{"formula": "alpha-Bi2O2(SeO3)", "sg": "Aem2", "case": "Bi vacancy, site 4c at 0.38 0.25 0.47", "xc": "r2SCAN+rVV10 with HSE06 band edges", "remark": "further charges may be stable", "unpaired-spin count for q = +1": 2, "unpaired-spin count for q = 0": 1, "unpaired-spin count for q = -3": 0.00}
{"formula": "BaSr2O3", "sg": "Immm", "case": "K on Ba's site", "xc": "r2SCAN with HSE06 band edges", "remark": "further charges may be stable", "unpaired-spin count for q = 0": 1, "unpaired-spin count for q = -1": 0.00}
{"formula": "tetragonal BaTiO3", "sg": "P4mm", "case": "Ru on Ba's site", "xc": "r2SCAN with HSE06 band edges", "remark": "further charges may be stable; By its imaginary polar vibration the perfect crystal would distort at 0 K, and these numbers are for the undistorted form", "unpaired-spin count for q = +4": 0.00, "unpaired-spin count for q = +2": 4, "unpaired-spin count for q = +1": 1, "unpaired-spin count for q = 0": 0.00, "unpaired-spin count for q = -1": 1, "unpaired-spin count for q = -2": 0.00}
{"formula": "ordered Ba0.25Sr0.75F2", "sg": "Pm-3m", "case": "barium antisite on the strontium site (Ba_{Sr})", "xc": "r2SCAN with HSE06 band edges", "unpaired-spin count for q = 0": 0.00, "unpaired-spin count for q = -1": 1}
{"formula": "CuGaSeS", "sg": "I2_12_12_1", "case": "gallium antisite on the copper site (Ga_{Cu})", "xc": "r2SCAN with HSE06 band edges", "unpaired-spin count for q = +2": 0.00, "unpaired-spin count for q = +1": 1, "unpaired-spin count for q = 0": 0.00}
{"formula": "ordered Cd0.5Zn0.5Se", "sg": "Pmn2_1", "case": "manganese at the zinc position (Mn_{Zn})", "xc": "r2SCAN+rVV10 with HSE06 band edges", "remark": "further charges may be stable", "unpaired-spin count for q = 0": 5}
{"formula": "fergusonite LaNbO4", "case": "nitrogen at the oxygen position (N_{O}), Wyckoff position 8f (0.24, 0.47, 0.18)", "xc": "r2SCAN with HSE06 band edges", "unpaired-spin count for q = +3": 0.00, "unpaired-spin count for q = +2": 1, "unpaired-spin count for q = +1": 0.00, "unpaired-spin count for q = -1": 0.00}
{"formula": "SrAl2Se4", "sg": "Cccm", "case": "lanthanum at the strontium position (La_{Sr})", "xc": "r2SCAN+rVV10 with HSE06 band edges", "remark": "further charges may be stable", "unpaired-spin count for q = +1": 0.00, "unpaired-spin count for q = 0": 1}
{"formula": "Mg2Zn3SeS4", "sg": "I-4m2", "case": "Mg vacancy", "xc": "r2SCAN with HSE06 band edges", "remark": "further charges may be stable", "unpaired-spin count for q = +2": 0.00, "unpaired-spin count for q = 0": 0.00, "unpaired-spin count for q = -1": 1, "unpaired-spin count for q = -2": 0.00}
{"formula": "Si5O(PO4)6", "sg": "R-3", "case": "oxygen vacancy defect (Vac_{O}), Wyckoff position 18f (0.06, 0.21, 0.96)", "xc": "r2SCAN with HSE06 band edges", "remark": "further charges may be stable", "unpaired-spin count for q = +2": 0.00, "unpaired-spin count for q = 0": 0.00, "unpaired-spin count for q = -1": 1, "unpaired-spin count for q = -2": 0.00}
{"formula": "BaTi2O5", "sg": "Pnma", "case": "oxygen self-interstitial (O_{i})", "xc": "r2SCAN with HSE06 band edges", "unpaired-spin count for q = +2": 0.00, "unpaired-spin count for q = +1": 1, "unpaired-spin count for q = 0": 0.00, "unpaired-spin count for q = -2": 0.00}
{"formula": "monoclinic SiAs", "case": "silicon vacancy defect (Vac_{Si}), site multiplicity 4, Wyckoff letter i, coordinates 0.37, 0, 0.59", "xc": "r2SCAN+rVV10 with HSE06 band edges", "remark": "further charges may be stable", "unpaired-spin count for q = 0": 0.00, "unpaired-spin count for q = -1": 1, "unpaired-spin count for q = -2": 0.00}
{"formula": "Rh2O3(II)-type Ga2O3", "case": "carbon at the oxygen position (C_{O}), 8d site (0.15, 0.39, 0.4)", "xc": "r2SCAN with HSE06 band edges", "remark": "further charges may be stable", "unpaired-spin count for q = +4": 0.00, "unpaired-spin count for q = 0": 0.00, "unpaired-spin count for q = -1": 1, "unpaired-spin count for q = -2": 0.00}
{"formula": "ordered Mg0.5Hg0.5O", "sg": "R-3m", "case": "magnesium antisite on the mercury site (Mg_{Hg})", "xc": "r2SCAN with HSE06 band edges", "unpaired-spin count for q = +1": 1, "unpaired-spin count for q = 0": 0.00}
{"formula": "SrCuInS3", "sg": "P2_1/m", "case": "hydrogen at an interstitial site (H_{i})", "xc": "r2SCAN with HSE06 band edges", "unpaired-spin count for q = +1": 0.00, "unpaired-spin count for q = 0": 1, "unpaired-spin count for q = -1": 0.00}
{"formula": "T2-MgAl2C2", "case": "scandium at the magnesium position (Sc_{Mg})", "xc": "r2SCAN with HSE06 band edges", "remark": "further charges may be stable", "unpaired-spin count for q = +1": 0.00, "unpaired-spin count for q = 0": 1}